Computed values

Crystal; Symmetry; System; Method; Remark; Result
Zr₃Al₃C; Fd3̄m, cubic; -; r2SCAN; -; "density 5.12 g/cm³; energy above competing phases 79 meV/atom; cohesive energy 5.70 eV/atom; states at Fermi level 0.76 per eV per atom"
(0 1 1) Zr₂Ni₆Cu surface; C2/m, monoclinic; spin-restricted; r2SCAN; -; work function 4.2 eV
Ge₂S; Cmcm, orthorhombic; -; optB86b-vdW; -; energy of formation -0.1 eV/atom
Bi8Se3; R-3m; (01-18) surface; r²SCAN+rVV10; -; surface energy 0.5 J/m2
(1 1 0) BaMn₃O₆ surface; C2/m, monoclinic; -; r2SCAN; -; surface energy 0.7 J/m2
TlIn₅Se₇; P2₁/m, monoclinic; -; r²SCAN+rVV10; -; net moment 0.0 μB/atom
Ag₂Au₃; P4/m, tetragonal; -; r²SCAN+rVV10; -; bulk modulus 145 GPa
SiSeS; P21/c; -; Boltzmann equation in r²SCAN+rVV10; -; "share of the lattice thermal conductivity that is tunnelling between modes at 300 K by the Boltzmann equation in r2SCAN 2.20 %; ratio of the best direction's lattice thermal conductivity to the worst's at 300 K by the Boltzmann equation in r2SCAN 6.94; lattice thermal conductivity in r2SCAN with dispersion forces at 300 K in the worst direction 0.87 W/(m K); mean width of the phonons, as a share of their frequency, in r2SCAN with dispersion forces at 300 K 1.0 %; mean lattice thermal conductivity at 300 K by the Boltzmann equation in r2SCAN 3.30 W/(m K)"
CuGaSnS4; I-4; -; r2SCAN; -; volume 22 Å³/atom
Mn₂GeO₆; P3̄1m, trigonal; -; HSE06; -; computed least direct gap 3.03 eV
Mn₂Co; Cmcm, orthorhombic; -; r²SCAN, with independent particles; -; "film's extinction coefficient k at 193 nm 1.94; film's refractive index n at 193 nm 1.04; thickness for an optical density of 3 at 193 nm 58 nm"
AgScS₂; R3m, rhombohedral; -; phonons at Γ and the response to a field (r²SCAN+rVV10); -; "static permittivity, as AMSET was given it 17.4; polar phonon's effective energy 33 meV"
Rb₃Se₂S; P6̄2m, hexagonal; -; r2SCAN; -; bulk modulus 16 GPa
orthorhombic lithium titanyl phosphate; -; -; r²SCAN+U; -; net moment 0.0 μB/atom
Pd13B2; P-1; -; r2SCAN; -; volume 14 Å³/atom
Er₆MnTe₂; P6̄2m, hexagonal; -; r²SCAN, for the best-conducting or the mean polarisation; above a zero of ε1 at 0.75 eV that is too damped to count; energy of the lowest plasmon for the best-conducting or the mean polarisation 14.56 eV
CdNi2TeO6; R3; -; r²SCAN+U; -; "shear modulus 63 GPa; Young's modulus 169 GPa"
ScAgSn₂; P4/mmm, tetragonal; compare: mixture; LDA against the same mixture relaxed again; -; energy in LDA above the mixture of its competing phases 1 meV per atom
CaCu₂In; Fm3̄m, cubic; -; r2SCAN; -; energy of formation -0.1 eV/atom
Bi₂O₂Te (bismuth oxytelluride); I4/mmm, tetragonal; -; r2SCAN; -; "shear modulus 35 GPa; Young's modulus 92 GPa"
Sr₃Nb₂O₈; R3̄m, rhombohedral; -; MPB, on r²SCAN with the gap of HSE06; -; shortest wavelength at which a waveguide's dispersion is anomalous 609 nm
Ca3MnO4; C2/m; -; r²SCAN+U; -; "free path beyond which half of the heat is carried at 300 K by the Boltzmann equation in r2SCAN+U 10.7 nm; share of the heat-carrying phonons' scattering that is by four-phonon collisions at 300 K by the Boltzmann equation in r2SCAN+U 15.5 %"
chalcopyrite magnesium germanium phosphide; -; -; Boltzmann equation in r²SCAN+rVV10; -; "share of the lattice thermal conductivity that is tunnelling between modes at 300 K by the Boltzmann equation in r2SCAN 0.95 %; ratio of the best direction's lattice thermal conductivity to the worst's at 300 K by the Boltzmann equation in r2SCAN 1.14; lattice thermal conductivity in its worst direction at 300 K by the Boltzmann equation in r2SCAN 21.69 W/(m K); mean width of the phonons, as a share of their frequency, at 300 K by the Boltzmann equation in r2SCAN 0.70 %; mean lattice thermal conductivity in r2SCAN with dispersion forces at 300 K 22.7 W/(m K)"
Li2ZnNb4O12; P1; -; r2SCAN; -; net moment 0.0 μB/atom